Simulation summary

formula	space group	functional	remark	ω$_{max}$(Γ) [1/cm]
TiCuAl	P$\bar{6}$m2	PBEsol	without LO-TO splitting	367
Cd$_{2}$Zn$_{2}$S$_{3}$Se	R3m	PBEsol	without LO-TO splitting	326
ZrNb$_{2}$CN$_{2}$	P$\bar{3}$m1	PBEsol	without LO-TO splitting	642
Ca$_{3}$Rh	Pnma	SevenNet-l3i5 (machine-learned potential)	without LO-TO splitting	208
ordered Ta$_{0.1}$Nb$_{0.9}$	P4/mmm	MACE-MPA-0 (machine-learned potential)	without LO-TO splitting	212
Hf2Co2Zn	Immm	PET-OMat-S (machine-learned potential)	without LO-TO splitting	259
NbNi$_{2}$Al$_{5}$	I4/mmm	MACE-MPA-0 (machine-learned potential)	without LO-TO splitting	371
HgN$_{2}$	C2/m	PBEsol	without LO-TO splitting	2343
Ba$_{3}$Ca$_{4}$	I4/mmm	PET-MAD-S 1.6 (machine-learned potential)	doubtful: it relaxed to a cell whose proportions differ from the given one's by over 8%; without LO-TO splitting	148
LaNiCuAl2	P4/nmm	PBEsol	without LO-TO splitting	300
CdSnCl$_{6}$	R$\bar{3}$	PBEsol	without LO-TO splitting	304
Fr$_{5}$AuBr$_{4}$	I4/mmm	PBEsol	without LO-TO splitting	85
TiTaMn	I4mm	PET-OMat-S (machine-learned potential)	without LO-TO splitting	287
Nb$_{3}$Ni$_{2}$	I4/mmm	MACE-MPA-0 (machine-learned potential)	without LO-TO splitting	212
Ti$_{2}$Pd$_{3}$Ag	P4/mmm	PBEsol	without LO-TO splitting	254
RuNi$_{8}$	I4/mmm	PBEsol	without LO-TO splitting	281
RhCo	P-3m1	PET-OMat-S (machine-learned potential)	without LO-TO splitting	257
CaYIr2Ga	Imm2	PET-OMAD-S (machine-learned potential)	without LO-TO splitting	230
W2CoPt	I4/mmm	PBEsol	without LO-TO splitting	232
NbCo4Al5	P4/mmm	PBEsol	without LO-TO splitting	413
NbW$_{2}$Mo	F$\bar{4}$3m	MACE-MPA-0 (machine-learned potential)	without LO-TO splitting	241
CaNi$_{4}$Ge$_{6}$	I$\bar{4}$2m	MACE-MPA-0 (machine-learned potential)	without LO-TO splitting	268
RbSnCl$_{2}$I	P$\bar{1}$	PBEsol	without LO-TO splitting	285
Ru2PtCuAl2	Cmmm	PBEsol	without LO-TO splitting	341
NbWMo$_{4}$	Cmm2	PBEsol	without LO-TO splitting	260
Au2Cu3InSn6	R-3	PBEsol	without LO-TO splitting	215
NbRhAl$_{2}$	P4/mmm	PET-OMAD-S (machine-learned potential)	without LO-TO splitting	370
LaNiGa	P6$_{3}$/mmc	PET-OMat-S (machine-learned potential)	doubtful: it relaxed to a cell whose proportions differ from the given one's by over 8%; without LO-TO splitting	184
LaCu2F6	C2/m	SevenNet-l3i5 (machine-learned potential)	without LO-TO splitting	405
HfAuZn$_{4}$	P6/mmm	PET-MAD-S 1.6 (machine-learned potential)	without LO-TO splitting	228
Rb$_{2}$KCoH$_{6}$	Fm$\bar{3}$m	PET-OMat-S+D3(BJ) (machine-learned potential)	without LO-TO splitting	1805
V$_{3}$C	Cmcm	PET-MAD-S 1.6 (machine-learned potential)	without LO-TO splitting	614